the reaction CHCH2OH* + O* → CCH2OH* + OH* on Ru(0001)
functional: harmonic transition-state theory on r²SCAN+rVV10//rev-vdW-DF2
remark: the same calculation in rev-vdW-DF2 missed its lab check on barriers
log10(kf/s⁻¹) at 200 °C, per site at unit coverages: -2.4
log10(kf/s⁻¹) at 300 °C, per site at unit coverages: 0.4
log10(kf/s⁻¹) at 400 °C, per site at unit coverages: 2.4
log10(k_rev/s⁻¹) at 300 °C, per site at unit coverages: 2.2